- hydroxylated monoclinic ZrO2(-111), with 4.5 bridging OH per nm², surface Zr atom (bonded to 6 O, and to O of the adsorbate; 1.6 Å below the adsorbate-free surface's top heavy atom) beside intact adsorbed N2O, coverage 0.75 per nm²: PBEsol ΔSCF on r2SCAN+rVV10 geometries (remark: its lab check passed, but had no case like this; its calibration, in a metal, may not carry over; less sure for a transition metal in a compound) Zr 3d5/2 core-level binding energy (CLBE, from the surface's pre-adsorption vacuum level, aligned to one measured peak) 185.63 eV